Simulation summary

monoclinic Au₅W (P2/m, No. 10) | optB88-vdW | volume per atom: 18 Å3/atom
Ti5VAu2 (P-4m2) | DFT (LDA) | volume per atom: 15 Å3/atom